Formula & System & Method & Remark & Result \\
\hline
missing O atom with H added, near the boundary of amorphous HfO$_{2}$ on amorphous Al$_{2}$O$_{3}$ & 1.9 Å into the amorphous Al2O3 from interface 1 & HSE & one site in one model; a lower structure may be missing; the passivant doesn't stay bonded at the defect; not checked against measurements & passivation reaction energy (negative if exothermic) exchanging atoms with H2 molecules (Fermi level at mid-gap of amorphous HfO2) -0.43 eV \\
nitrogen dangling bond with two Si neighbours and one Ga neighbour plus an added H atom, near the interface of Si$_{3}$N$_{4}$ grown on the polar faces of Al$_{0.25}$Ga$_{0.75}$N & 1.3 Å into the amorphous Si3N4 from interface 1, the metal face, (0001), of Al0.25Ga0.75N against Si3N4 & HSE & one site in one model; a lower structure may be missing; not checked against measurements & passivation reaction energy (negative if exothermic) exchanging atoms with H2 molecules (Fermi level at mid-gap of Al0.25Ga0.75N) -1.62 eV \\
interfacial N dangling bond backed by three Ga, with H added, in Si$_{3}$N$_{4}$/GaN(1-100) & 0.8 Å into the GaN from interface 1 & HSE & one site in one model; a lower structure may be missing; not checked against measurements & passivation reaction energy (negative if exothermic) exchanging atoms with H2 molecules (Fermi level at mid-gap of GaN) -2.50 eV \\
(V_O + 2H) defect near the interface of amorphous HfO$_{2}$ with a WS$_{2}$ monolayer & 1.1 Å into the amorphous HfO2 from interface 1 & HSE06+D3(BJ) & one site in one model; the defect moves or rebonds away from this site; a lower structure may be missing; the passivant doesn't stay bonded at the defect; not checked against measurements & passivation reaction energy (negative if exothermic) exchanging atoms with H2 molecules (Fermi level at mid-gap of monolayer WS2) -1.26 eV \\
an O vacancy with added 2 H near the interface of amorphous HfO2 on amorphous SiO2 & 1.5 Å into the amorphous SiO2 from interface 1 & HSE & one site in one model; not checked against measurements & passivation reaction energy (negative if exothermic) exchanging atoms with H2 molecules (Fermi level at mid-gap of amorphous HfO2) -0.59 eV \\
O dangling bond (backed by one Hf) with added H near the interface of amorphous HfO2 on monolayer MoS2 & 2.0 Å into the amorphous HfO2 from interface 1 & HISS & one site in one model; a lower structure may be missing; not checked against measurements & passivation reaction energy (negative if exothermic) exchanging atoms with H2 molecules (Fermi level at mid-gap of monolayer MoS2) -3.00 eV \\
gallium dangling bond back-bonded to three N atoms with an H atom added, near the interface of SiO$_{2}$ on GaN(1-100) & 0.7 Å into the GaN from interface 2 & HSE & one site in one model; a lower structure may be missing; not checked against measurements & passivation reaction energy (negative if exothermic) exchanging atoms with H2 molecules (Fermi level at mid-gap of GaN) 0.29 eV \\
an O vacancy with added H near the interface of amorphous HfO2 on amorphous InGaZnO4 & 6.3 Å into the amorphous InGaZnO4 from interface 1 & HISS & one site in one model; a nearby site is lower; a lower state of another sort isn't counted; a lower structure may be missing; the passivant doesn't stay bonded at the defect; includes a wider rearrangement of the stack; its depth differs with its charge; not checked against measurements & passivation reaction energy (negative if exothermic) exchanging atoms with H2 molecules (Fermi level at mid-gap of amorphous InGaZnO4) -2.05 eV \\